Computed values

Compound; Space group; System; Functional; Remark; Result
hexagonal LaBr3 (21-30) surface; -; top layer 2 Br, then Br and La; r2SCAN+rVV10; -; computed E_gap at the surface 3.47 eV
NdBO3 (101) surface; Pnma, orthorhombic; top layer 2 O, then Nd; r2SCAN; -; outward relaxation of surface O atoms relative to the slab center -0.08 angstrom
Mg2Co2AgZn5; P4/mbm; neutral Co vacancy, Co-rich; r2SCAN; -; E_f -0.27 eV
Bi2TeO6 (110) surface; Cmce, orthorhombic; top layer O, then Bi; r2SCAN; -; "energy of occupied surface states above the valence band maximum 0.15 eV; direction-averaged surface stress (tensile positive) -2.3 N/m"
ZnBa2TeO6 (01-12) surface; R-3m, rhombohedral; top layer Ba, then O, from the bulk band edges; r2SCAN; -; ionisation energy 4.74 eV
Cs3Pr2PmS6 (cesium praseodymium promethium sulfide); C2/m, monoclinic; Pr_Cs, 2a (0, 0, 0); r2SCAN+rVV10 with HSE06 band edges; further charges may be stable; emission FWHM at 300 K for hole capture in charge state +1 0.39 eV
clinopyroxene CaZnGe2O6; C2/c; Ge vacancy; r2SCAN with HSE06 band edges; -; "double donor level (2+/+) above E_v 0.81 eV; double donor level (2+/+) below E_c 3.69 eV; donor level (+/0) above E_v 1.19 eV; donor level (+/0) below E_c 3.32 eV; acceptor level (0/-) above E_v 2.29 eV; acceptor level (0/-) below E_c 2.22 eV"
orthorhombic GeS2; Fdd2; S vacancy, site 16b at 0.06 0.37 0.82; r2SCAN+rVV10 with HSE06 band edges; -; "transition level (2+/0) above E_v 0.89 eV; transition level (2+/0) below E_c 2.63 eV; acceptor level (0/-) above E_v 2.42 eV; acceptor level (0/-) below E_c 1.10 eV; double acceptor level (-/2-) above E_v 2.79 eV; double acceptor level (-/2-) below E_c 0.74 eV"
WNa5O4N (110) surface; Cmc21, orthorhombic; top layer half a layer of Na, then N, O, half a layer of Na and NaWO, from the bulk band edges; r2SCAN; -; ionisation energy 4.19 eV
LiPtBr4; P21/c; -; r2SCAN+rVV10; -; "electron affinity (EA) of a single layer 5.46 eV; layer thickness between outermost atomic planes 2.96 angstrom; bulk interlayer spacing 6.00 angstrom; shortest interlayer contact 3.72 angstrom"
layered perovskite Nb2Ca2O7 (10-1) surface; P21, monoclinic; top layer O, then O and Ca; r2SCAN; -; outward relaxation of surface O atoms relative to the slab center 0.00 angstrom
In6PtGe2O9; Fm-3m, cubic; V_In, growth conditions giving the lowest defect formation energy; r2SCAN with HSE06 band edges; -; formation energy (charge -1, Fermi level at VBM) 3.35 eV